Simulation summary

RPA on RPBE's orbitals, for r2SCAN's lowest face predicts that cubic NiGaSn (No. 216) has an E_surf (RPA) of 1.27 J m-2.

r²SCAN gives the (100) surface of Ti2MnOs (Fm-3m) an E_surf of 2.42 J m-2.

r2SCAN+rVV10 predicts that orthorhombic Cu₂MnTe₃ (No. 59) has a highest magnetic moment on any atom of 3.81 μ_B, a volume magnetization μ_0M of 0.28 T, an unsigned degree of spin polarisation at E_F of 61 % and an energy of the lowest non-ferromagnetic order relative to the ferromagnetic state of 44 meV per magnetic atom.

r²SCAN gives trigonal Ti₂V₄O₉ (No. 165) a compression modulus of 219 GPa.